| Compound | Space group | System | Theory | Remark | Result |
|---|---|---|---|---|---|
| a-InZnO (In:Zn = 1:1) | - | O atom (bonded to 2 In and 2 Zn; 3.00 Å from the defect) at an O vacancy with one H 3.6 Å away (charge -1; as H on metal; the missing O was bonded to 1 In and 3 Zn; the metals nearest to the vacant site are In at 2.0 Å, Zn at 2.1 Å, In at 2.4 Å, In at 2.6 Å and Zn at 3.1 Å) | DFT (r2SCAN) | such values missed their lab check; a learned potential made the glass; it may ionize in a larger cell; metals trap two of the electrons, and in HSE06 such forms are almost never as stable as charge +1 | C_Q(¹⁷O) 1.47 MHz; ηQ 0.67 |
| the aqueous cleavage of the Si-N bond of Si(CH3)(NH2)2-NHSiH3 (a cluster model of SiCN) by H2F3⁻ | - | 3 further explicit waters, etchant at 1 mol/L, associative path | ωB97M-V/SMD//B3LYP-D4 | this method missed its lab check | G(INT3, adduct) − G(separated reactants) at 25 °C -54.9 kJ mol⁻¹; free energy ΔG of the fourth reaction intermediate referenced to infinitely separated reactants (adduct, 25 °C) -25.9 kJ mol⁻¹; ΔG(TS5) vs. separated reactants (H transfer, 25 °C) -25.7 kJ mol⁻¹; Gibbs free energy at 25 °C of adduct intermediate Int5 referenced to the infinitely separated reactants -31.6 kJ mol⁻¹; ΔG(isolated reactants → TS6) at 25 °C with the Si-N bond breaking in TS6 -25.1 kJ mol⁻¹; free energy of the product complex with respect to the isolated reactants at 25 °C -75.9 kJ mol⁻¹ |
| a-InZnO (In:Zn = 1:3) | - | Zn atom (neighbours O at 1.95, 1.99, 2.04 and 2.07 Å; nearest metal Zn at 2.81 Å; 2.44 Å from the defect) at interstitial H (charge +1; as a hydroxyl; nearest metals Zn at 2.4 Å, Zn at 2.4 Å, Zn at 2.5 Å, Zn at 2.5 Å and In at 3.0 Å) | DFT (r2SCAN) | such values missed their lab check; a learned potential made the glass; includes a lasting rearrangement of the glass | ⁶⁷Zn quadrupole coupling C_Q (eQV_zz/h) -17.1 MHz; ηQ 0.86 |
| amorphous Ga-Zn oxide (Ga:Zn = 5:1) | - | O atom (bonded to 4 Ga; 2.84 Å from the defect) at an O vacancy (charge +2; the missing O was bonded to 3 Ga; nearest metals Ga at 1.7 Å, Ga at 2.4 Å, Ga at 2.7 Å, Ga at 2.9 Å and Ga at 3.2 Å) | DFT (r2SCAN) | such values missed their lab check; a learned potential made the glass | C_Q(¹⁷O) 2.49 MHz; ηQ 0.79 |
| the aqueous equilibrium [WO(OH)3(H2O)2] + H4SiO4 ⇌ [WO(H3SiO4)(OH)2(H2O)2] + H2O | - | ligand, in any protonation state: silicate | r2SCAN-D4/SMD//B3LYP-D4 with no outer waters | not checked against measurements, and ωB97M-V/SMD's mean absolute error on binding constants is 9.3 log units | log K at 25 °C 1.7 |
| alpha-Al₂O₃ | R3̄c | W replacing Al, total magnetization (μB): 2 for q = -1, 1 for q = -2 | DD-r2SCAN | one charge is never the lowest (negative U); a lower state was found; such values missed their lab check | photoluminescence linewidth at 0 K for recombination of a valence-band hole with the defect in charge state -2 0.65 eV |
| a-InZnO (In:Zn = 2:1) | - | O atom (bonded to 4 Zn; 3.02 Å from the defect) at two interstitial H from a split H2 (charge 0; as one H on metal and a hydroxyl; the metals nearest to either H are Zn at 1.6 Å, Zn at 1.7 Å, In at 2.6 Å, Zn at 2.6 Å and In at 2.6 Å) | DFT (r2SCAN) | not checked against measurements; a learned potential made the glass; with the core hole its sign may differ | O 1s binding energy shift without final-state effects, relative to the O average in the defect-free film 0.17 eV; initial-state ΔBE(O 1s) vs. the same atom without the defect -0.24 eV |
| titanium nitride Ti₂N | P4₂/mnm | interstitial B atom, another low-energy site, B takes the site of one N and kicks it out, B with 6 Ti neighbors and 0.04 Å from the nearest ideal N site, host N off-lattice | DFT (r2SCAN) | - | B LVM energy (lowest of 3 modes, fixed host) 67 meV; second-lowest of the three local vibrational mode energies of B (host atoms fixed) 80 meV; ħω_max of the three B modes (fixed host) 85 meV |
| non-crystalline In–Ga–Zn oxide with [In]:[Ga]:[Zn] = 5:1:3 | - | O atom (neighbours Ga at 1.82 Å (which has 4 O), In at 2.11 Å (6 O), In at 2.30 Å (5 O); 3.31 Å from the defect) at an O vacancy holding one H (charge +1; as H on metal; the missing O was bonded to 4 In; nearest metals In at 2.0 Å, In at 2.0 Å, In at 2.3 Å, In at 3.6 Å and In at 3.6 Å) | HSE06 ΔSCF on r2SCAN geometries | not checked against measurements; a learned potential made the glass; without the cell's charged background, about 0.2 eV higher per unit of positive charge | ΔBE(O 1s) relative to the O mean in the defect-free film -0.44 eV |
| magnesium zinc oxide MgZnO₂ | Pmc2₁ | Pt replacing Zn, ordered alloy, chemical potentials referenced to the elemental phases | r2SCAN with HSE06 band edges | not checked against measurements | midgap formation energy 4.81 eV; lowest-formation-energy charge state at midgap 1 e |
| a Ga vacancy near the interface of pseudomorphic Al0.25Ga0.75N on GaN(0001) | - | 6.2 Å into the GaN from interface 1, the Ga face, (0001), of GaN against Al0.25Ga0.75N, at a site bonded to 4 N | TASK | one site in one model; the defect moves or rebonds away from this site; a broken-symmetry spin state; the same calculation in HSE06 missed its lab check | effective electron correlation energy, U_eff, of the defect in charge state +2 -0.75 eV; effective electron correlation energy, U_eff, of the defect in charge state +1 0.39 eV |
| W on Hf's site near the interface of amorphous HfO2 on monolayer WS2 | - | 2.3 Å into the amorphous HfO2 from interface 1, at a site bonded to 6 O | HSE06+D3(BJ) | one site in one model; this method missed its lab check | isotropic 183W hyperfine parameter at the most spin-polarized atom in charge state +1 10.6 MHz |
| silicon–fluorine bond scission in Si(OH)₃-F on reaction with OH⁻ under aqueous conditions | - | microsolvated by 4 extra waters, 1 mol/L etchant, associative route | LC-ωPBE-D3(BJ)/SMD//B3LYP-D4 | this method missed its lab check; the change with temperature is unreliable | log10 of the Eyring rate constant per bond (s⁻¹) at 80 °C and 1 M etchant 6.3 |
| initially bare amorphous HfO2, then modified (O replaced by 2 Cl: 7.5 per nm²) | - | recoil ejection of HfCl4 from the surface, kick along the outward normal to the group HfCl4 as a whole with ligands that it shared with its neighbours, which has 2 Hf-Cl and 1 Cl-Hf bonds to the surface and whose Hf lies 1.39 Å below the highest atom, 1.19 nm² cell at 0 K, one trajectory after a recoil of 5.693 eV | r2SCAN molecular dynamics | a learned potential made the glass | change in potential energy ΔU at t = 602.02 fs 2.53 eV; change in potential energy ΔU at t = 671.02 fs 3.08 eV |
| gas-phase dissociative ionization e⁻ + MnCp(CO)2(NCMe) → MnCp(CO)2 + MeCN⁺ + 2 e⁻ | - | NCMe: acetonitrile | ωB97M-V//ωB97X-D3(BJ) | not checked against measurements; the double hybrid and the other functionals disagree; a ground state's spin is unsure | thermochemical threshold at 0 K 12.91 eV |
| clean Cu(100) | - | ordered monolayer of the alcohol C4H10O (R-OH → RO* + ½ H2, R = butyl), packing density 4.51 molecules/nm², 2 per supercell | optB88-vdW on rev-vdW-DF2 geometries | not checked against measurements | monolayer formation energy per molecule from the uncoated substrate and the vapor (negative values favorable) -0.89 eV |
| O interstitial near where Al₂SiO₅ meets the (0001) face of GaN | - | 5.4 Å into the GaN from interface 2, the N face, (000-1), of GaN against Al2SiO5, bonded to 4 Ga at charge +2, bonded to 3 Ga at charge -2 | TASK | one site in one model; includes a wider rearrangement of the stack; the defect moves or rebonds away from this site; the same calculation in HSE06 missed its lab check | effective electron correlation energy, U_eff, of the defect in charge state +1 0.00 eV; effective electron correlation energy, U_eff, of the defect in charge state 0 1.73 eV |
| zirconium carbide ZrC | Fm3̄m | diffusion of interstitial Sb | PBEsol on r2SCAN geometries | not checked against measurements | migration energy for three-dimensional diffusion 4.47 eV; solution energy at the highest saddle point, relative to bulk Sb 12.70 eV; energy cost of the true interstitial over the most stable form, where it replaces a host atom on its site 3.01 eV; migration barrier for purely interstitial diffusion, without occupying a host lattice site 1.45 eV |
| the sixth transition state in the aqueous cleavage of the Si-N bond of Si(OSiH3)(NH2)2-NHSiH3 (a cluster model of silicon oxynitride) by H3PO4 with H3O⁺ | - | 3 further explicit waters, etchant at 1 mol/L, its parts already together, associative path; at this point: Si-O forms | B3LYP-D4/C-PCM | - | internuclear distance of the scissile Si–N bond to the leaving group 1.900 Å; abs(ν_imag) 45 1/cm; length of the forming Si–O bond 2.925 Å; entering group–reaction centre–leaving group angle 86 ° |
| non-crystalline In–Ga–Zn oxide with [In]:[Ga]:[Zn] = 4:1:1 | - | In atom (bonded to 6 O at 2.07 to 2.61 Å), no defects, quench #6 | LAK on r2SCAN geometries | such values missed their lab check, which had only other elements; a learned potential made the glass | C_Q(¹¹⁵In) -355 MHz |
| non-crystalline In–Ga–Zn oxide with [In]:[Ga]:[Zn] = 3:1:1 | - | O atom (neighbours Ga at 1.83 Å (which has 4 O), Zn at 1.95 Å (4 O), In at 2.08 Å (5 O)), sample 8, generated by quenching, no defect introduced, smeared by 1 eV, energy axis anchored to the peak position measured for ZnO | LAK with a full core hole on r2SCAN geometries | not checked against measurements; a learned potential made the glass | σ_peak (O K-edge absorption, 1st of 4 peaks) 0.90 Mb; O K-edge XAS intensity at the top of peak 2 of 4 (as a cross section) 1.05 Mb; peak absorption cross section σ_peak at the oxygen K edge (3rd peak out of 4) 0.53 Mb; oxygen K-edge X-ray absorption cross section at peak 4 of 4 0.45 Mb |
| amorphous InGaZnO4 with 6.9 OH per nm² | - | N atom (in C8H19N2Ta; bonded to 2 C and Ta) of the adsorbed product of the step O-H* + O-Ta(NtBu)(NEt2)2* → (O)2Ta(NtBu)(NEt2)* + HNEt2 (earlier: Ta(NtBu)(NEt2)3 binds at O-H and loses NEt2 as HNEt2), coverage 0.86 per nm² | r2SCAN+rVV10 | one small patch, and a learned potential made the glass; the surface is metastable, as it has a lower form; the product may have lower forms | nitrogen–carbon bond length 1.47 Å; nitrogen–tantalum bond length 1.99 Å; height z (z = 0 at the top heavy atom of the adsorbate-free surface) 2.4 Å |
| a-InGaO (In:Ga = 1:2) | - | O atom (bonded to 2 In and 2 Ga; 3.14 Å from the defect) at an O vacancy (charge +2; the missing O was bonded to 2 In and 2 Ga; nearest metals Ga at 2.3 Å, In at 2.4 Å, Ga at 2.4 Å, In at 2.4 Å and Ga at 3.3 Å) | DFT (r2SCAN) | not checked against measurements; a learned potential made the glass; without the cell's charged background, about 0.2 eV higher per unit of positive charge; with the core hole its sign may differ | O 1s binding energy shift without final-state effects, relative to the O average in the defect-free film 0.64 eV; initial-state ΔBE(O 1s) vs. the same atom without the defect 0.00 eV |
| α-cristobalite SiO2(101) with 4.9 single silanols per nm² | - | band of the O-H stretch of weakly hydrogen-bonded OH bonded to Si (2 modes per cell) at the reacting site before the step O-SiMe3* + [AlMe2(OiPr)]2 → O-Al2Me3(OiPr)2* + SiMe4 (earlier: SiMe3(NMe2) binds at O-H and loses NMe2 as HNMe2), 1.6 nm² cell | rev-vdW-DF2 | - | average length of the stretching bonds 0.976 Å |